Simulation summary

r2SCAN gives tetragonal BiSn3Sr2Zn4 [P-4m2] a nearest neighbours (Zn–Sn) of 2.60 Å, a nearest neighbours (Zn–Bi) of 2.84 Å and a nearest neighbours (Sr–Zn) of 3.55 Å. r2SCAN+U predicts that monoclinic Gd2LiMoO6 [C2/m] has a nearest neighbours (Mo–O) of 1.90 Å, a nearest neighbours (Li–O) of 2.04 Å and a nearest neighbours (Gd–O) of 2.29 Å. r2SCAN predicts that tetragonal CoGe3Ni12 [P4/mmm] has a nearest neighbours (Co–Ni) of 2.47 Å, a nearest neighbours (Ni–Ni) of 2.47 Å and a nearest neighbours (Ni–Ge) of 2.49 Å. r2SCAN+rVV10 gives orthorhombic Br3ClGe [Pmn21] a nearest neighbours (Ge–Cl) of 2.13 Å and a nearest neighbours (Ge–Br) of 2.28 Å. r2SCAN+rVV10 gives C12H12AgN5O5S [P-1] a nearest neighbours (O–H) of 0.96 Å, a nearest neighbours (C–H) of 1.08 Å, a nearest neighbours (O–N) of 1.24 Å, a nearest neighbours (C–N) of 1.31 Å, a nearest neighbours (C–S) of 1.72 Å and a nearest neighbours (Ag–N) of 2.23 Å. r2SCAN predicts that orthorhombic Cu2PtSi [Imm2] has a nearest neighbours (Cu–Si) of 2.55 Å, a nearest neighbours (Pt–Si) of 2.57 Å and a nearest neighbours (Cu–Cu) of 2.58 Å. r2SCAN gives orthorhombic IrNb14Pd [Cmmm] a nearest neighbours (Nb–Ir) of 2.76 Å, a nearest neighbours (Nb–Nb) of 2.77 Å and a nearest neighbours (Nb–Pd) of 2.79 Å. r2SCAN predicts that BiCu7O12 [Im-3] has a nearest neighbours (Cu–O) of 1.85 Å and a nearest neighbours (Bi–O) of 2.59 Å.